Computed values

crystal	case	functional	mean distance from chromium to the coordinated iodine atoms [angstrom]	mean bond length ⟨Cr–O_w⟩ [angstrom]	total number of HBs donated to the outer solvating waters	number of hydrogen bonds accepted from outer-sphere water molecules
aqueous [CrI(H2O)5]²⁺	octahedral, quartet	B3LYP-D4/C-PCM with 12 explicit outer waters	2.752	2.007	9	2